compound  symmetry  system  method  E_strain [meV/atom]  mean in-plane normal stress in the tension-positive convention [GPa]
sodium indate  R3̄m  +0.8% biaxial strain in the (0001) plane  GGA-PBEsol  1.173  2.100
Pd₃Pt₃GeSi₂  P6̄2m  +3.6% biaxial strain in the (0001) plane, other dimensions held  PET-OMat-S (machine-learned potential)  45.84  11.82